{"formula": "AlHBr* → AlBr* + H* on W(110)", "xc": "RPBE//rev-vdW-DF2", "remark": "this method puts whole depositions too far uphill", "reaction energy with each species adsorbed separately [eV]": -0.17}